DFT results

IrPtSi2 (P21/m), (001) plane strained biaxially by -1.2%
functional: PET-OMat-S (machine-learned potential)
volume per atom: 14.7 Å³/atom

WS2, 2D sheet, under an in-plane biaxial strain of +2%
functional: rev-vdW-DF2
E_strain: 11.88 meV/atom
average in-plane stress (tensile positive): 2.979 N/m